Calculated properties

r2SCAN+rVV10 run on bare Cu(111), reaction HfCl4 → HfCl3* + Cl* at a full inhibitor layer of 1,3-diisopropylimidazol-2-ylidene (bound by IiPr → IiPr*; 1.3 per nm²), 1.48 nm² cell finished: reacting Hf-Cl distance at the transition state = 3.32 Å, reacting Hf-Cu distance at the transition state = 2.62 Å, reacting Cl-Cu distance at the transition state = 2.54 Å